First-principles data

r2SCAN+rVV10 run on příbramite (copper antimony diselenide), (001) slab, CuSe termination above Se, from the bulk band edges finished: ionisation energy = 5.48 eV [expt.: CuSbSe2 (Pnma): ionisation energy 4.88 eV (hydrazine solution-processed film)]
r2SCAN run on lanthanum erbium sulfide (LaEr3S6) (P2_1/m), (100) slab, S termination above Er, S and S, from the bulk band edges (remark: 4f levels left out) finished: ionisation energy = 5.40 eV
r2SCAN run on La4O4Se2S (Amm2), (100) slab, half a layer of LaO termination above Se, from the bulk band edges finished: ionisation energy = 4.75 eV
HSE06 run on Bi2AlSe2BrCl4 (P-1), (010) surface, ending in half a plane of Br over Cl, from the bulk band edges finished: ionisation energy = 6.70 eV
HSE06 run on B1 silver(I) chloride, (311) slab, half a layer of Cl termination above Ag, from the bulk band edges finished: ionisation energy = 6.67 eV [expt.: AgCl (Fm-3m): ionisation energy 6 eV (photoemission threshold)]
HSE06 run on CuIn2PSe2 (I-4m2), (100) slab, CuIn2PSe2 termination above CuIn2PSe2, from the bulk band edges finished: ionisation energy = 5.33 eV
r2SCAN+rVV10 run on Zn2Sn2SbAs3 (C2), (001) slab, half a layer of Sb termination above Zn, from the bulk band edges finished: ionisation energy = 4.41 eV
HSE06 run on Sr6GeO8 (Fm-3m), (100) surface, ending in O over Sr4O2, from the bulk band edges finished: ionisation energy = 4.34 eV